Simulation summary

r2SCAN predicts that the complex formed by a magnesium-for-zinc substitution and a silicon-for-gallium substitution in monoclinic ZnGaInO4 (P2/m) (Ga and Zn ordered in rows, charge +1, C1 symmetry, local vibrational mode: the 2nd highest of 4) (remark: its lab check passed, but had no case like this) has a harmonic wavenumber of 850 cm-1 and a harmonic wavenumber (³⁰Si in place of ²⁸Si at the defect's Si) of 838 cm-1.
LAK on r²SCAN geometries gives an O atom (bonded to 2 In and 2 Zn at 1.97 to 2.21 Å) in amorphous ternary oxide containing indium and zinc in a mole ratio of 1 to 3 (defect-free, quenched sample 2) (remark: such values missed their lab check; a learned potential made the glass; the sign means little, as η is near 1) a quadrupole coupling C_Q of ¹⁷O of 2.43 MHz.
harmonic transition-state theory on RPBE//rev-vdW-DF2 gives the reaction ScCpCl* → Sc(Cp)* + Cl* on Al/Sc-terminated Al3Sc(111) (remark: the saddle has no imaginary mode on a rigid slab) a log10 of the forward rate constant in s⁻¹ (200 °C) of 3.9, a log10 of the forward rate constant in s⁻¹ (300 °C) of 5.4, a log10 of the forward rate constant in s⁻¹ (400 °C) of 6.5 and a log10 of the backward rate constant in s⁻¹ (300 °C, per site at unit coverages) of 12.0.
r2SCAN gives HfO2 (P21/c) (baddeleyite structure, axes a < b < c, β = 100°, in uniaxial strain normal to (010), lateral lattice held) a true tensile stress (at 9.8% tensile strain) of 24.1 GPa, a true tensile stress (at 10.5% tensile strain) of 23.2 GPa and a true tensile stress (at 12% tensile strain) of 21.1 GPa.
r²SCAN+rVV10 predicts that one H2 molecule in borosilicate glass with four B to 15 Si (modelled as Si30B8O72) (at one cell's bottleneck, in a ring of 7 Si and 7 O atoms, centred 2.06 Å from the nearest atom of the undisturbed glass, closest contact H to O 2.16 Å, at the transition state) (remark: the glass is a bond-switching model) has a harmonic wavenumber of the guest with the glass held still (highest mode) of 4430 cm-1, a harmonic wavenumber of the guest with the glass held still (2nd highest mode) of 610 cm-1, a harmonic wavenumber of the guest with the glass held still (3rd highest mode) of 450 cm-1, a harmonic wavenumber of the guest with the glass held still (4th highest mode) of 380 cm-1 and a harmonic wavenumber of the guest with the glass held still (5th highest mode) of 280 cm-1.
optB88-vdW//r²SCAN+rVV10 predicts that (cyclopentadienyl)tris(dimethylamido)hafnium adsorbed on a full inhibitor layer of butanoic acid (bound by nPrCOOH + OH* → C4H7O2* + H2O; 3.4 per nm²) on amorphous SiO2 with 4.1×10¹⁴ OH/cm² (1.45 nm² cell) (remark: not checked against measurements; one patch of a glass that a learned potential made; the slab has a lower form) has a molecular adsorption energy (negative if bound) of -1.20 eV.
RPBE + defect scattering theory gives the magnesium interstitial in cubic CoSi2 (Fm-3m) (remark: not checked against measurements; may not be converged with the cell's size) a residual resistivity in the dilute limit of 2.12 μΩ cm per at.%.
HSE06 on r²SCAN geometries (VASP) predicts that As_Ga at the (111) intrinsic stacking fault in cubic GaAs (F-43m) (charge 0) (remark: not checked against measurements) has a segregation energy (on the site nearest the fault plane, negative if bound) of -0.169 eV.
r²SCAN+rVV10//rev-vdW-DF2 gives I overlayer of adatoms on Al-terminated Al3Ta(110) (1.4 nm² cell) (remark: not checked against measurements) a mean formation energy per adsorbate (6.5 per nm², against I2(g)) of -1.51 eV.
r²SCAN+rVV10 on rescaled r²SCAN geometries gives O_i migration in cubic RuSi (Pm-3m) (remark: not checked against measurements; reaching this path from the most stable site may cost more) a migration barrier for diffusion in three dimensions (without zero-point energy) of 0.55 eV and a migration barrier for diffusion in three dimensions (with zero-point energy from r2SCAN) of 0.56 eV.
B2GP-PLYP-D3(BJ)//ωB97X-D3(BJ) predicts that the NCl⁻ + Cl dissociation channel of electron attachment to an isolated NCl2 molecule (remark: not checked against measurements) has a thermochemical threshold energy at 0 K of 1.20 eV.
ωB97M-V//ωB97X-D3(BJ) gives O atom loss from gaseous OsO4 to form OsO3 (remark: not checked against measurements; unsure, as CCSD(T) disagrees) a bond dissociation energy at 0 K of 4.06 eV.
HSE06 ΔSCF on r²SCAN geometries gives an O atom (neighbours Zn at 1.92 Å (which has 4 O), Zn at 1.94 Å (4 O), In at 2.01 Å (4 O); 3.12 Å from the defect) at an O vacancy (charge +2; the missing O was bonded to 3 In; nearest metals In at 2.5 Å, In at 2.5 Å, In at 2.5 Å, In at 3.3 Å and Zn at 3.4 Å) in amorphous In-Ga-Zn oxide (In:Ga:Zn = 2:1:2) (remark: not checked against measurements; a learned potential made the glass; includes a lasting rearrangement of the glass; without the cell's charged background, about 0.2 eV higher per unit of positive charge) a core-level O 1s binding-energy shift (relative to its element's mean in the defect-free film) of 0.07 eV.
PBE0-D3(BJ) predicts that gaseous SiH3(NC4H8) (NC4H8: pyrrolidino) has a shortest Si-H distance (centre to ligand) of 1.486 Å, a longest Si-H distance (centre to ligand) of 1.496 Å, a Si-N distance (centre to ligand) of 1.714 Å, an intrinsic atomic orbital charge on the central Si of 0.78 e and a Bader charge on the central Si of 2.82 e.
rev-vdW-DF2 gives Br loss from SiBr2I* to give SiBrI* and Br* on the Si-terminated (10-11) facet of hexagonal-phase MoSi2 (remark: not checked against measurements; the surface itself rearranges) a reaction energy (each species adsorbed separately) of -0.83 eV.
ωB97M-V//ωB97X-D3(BJ) predicts that gaseous SnMe3(NC4H8) (name: trimethyl(pyrrolidino)tin) (remark: not checked against measurements) has a vertical ionization energy of 7.56 eV and an adiabatic ionization energy of 6.76 eV.
RPBE//rev-vdW-DF2 gives Ni/Si-terminated NiSi(111) with adsorbed SiHCH3 (remark: the same calculation in rev-vdW-DF2 missed its lab check) a formation energy (against CH4(g), SiH4(g) and H2(g)) of -0.05 eV.
LAK on r²SCAN geometries gives heavily thallium-doped germanium (Fd-3m, 3.12% of sites substituted, 1.4×10²¹ cm⁻³) (periodic array of neutral dopants, at the undoped r2SCAN lattice, no spin-orbit coupling, conduction band edge taken at L) (remark: the same calculation in HSE06 missed its lab check) a rise of the absorption edge (undoped host with as many holes in rigid bands) of 0.877 eV, an optical effective mass (undoped host with as many holes in rigid bands) of 0.327 m_e and a unscreened plasma energy (undoped host with as many holes in rigid bands) of 2.40 eV.
DD-r²SCAN gives Ge on Si's site next to interstitial H in diamond cubic Si (Fd-3m) (net spin 1 μB at charge 0 and 0 μB at charge -1, in a metastable form at charge 0) (remark: one charge is never the lowest (negative U); such barriers missed their lab check, and real ones can be far lower) a Marcus capture barrier (electron capture at charge 0) of 0.59 eV and a Marcus capture barrier (hole capture at charge -1) of 0.17 eV.
ωB97X-D3(BJ) predicts that gaseous Ir(OAc)3⁺ (doublet, cation of: tris(acetato)iridium) has a zero-point energy of 4.284 eV.
scalar-relativistic CCSD(T) gives an isolated pair of neutral Sr and Lu atoms (lowest electronic state found, relative to the separate atoms) (remark: not checked against measurements) an interaction energy (1.8 Å apart) of 11.61 eV and an interaction energy (2 Å apart) of 6.288 eV.
PBE0-D3(BJ) gives the gas-phase reaction Al(triaz)3 → Al(triaz)2 + triaz (triaz: 1,3-diisopropyltriazenido) (remark: not checked against measurements) a bond dissociation enthalpy at 298 K of 428.0 kJ/mol and a reaction entropy at 298 K and 1 bar of 267 J/(mol K).
r²SCAN+rVV10 gives Ge-doped wurtzite GaN with Ge on 6.25% of cation sites and charge-compensating vacancies on 2.08% of cation sites (stress-free, one quasi-random Ga44Ge3N48 cell) a density of 6.068 g/cm³, an effective polar phonon frequency (perpendicular to c) of 546 cm-1 and an effective polar phonon frequency (along c) of 527 cm-1.
ωB97M-V/SMD//B3LYP-D4 with 12 explicit outer waters predicts that [Fe(H2O)6]³⁺(aq) + C6H5N3(aq) ⇌ [Fe(C6H5N3)(H2O)5]³⁺(aq) + H2O (ligand, in any protonation state: benzotriazole) (remark: this method missed its lab check; the method's mean absolute error on like measurements is 1.8 log units) has a log10 of the binding constant at 25 °C of 0.1 and a standard Gibbs energy of reaction at 25 °C of -0.3 kJ/mol.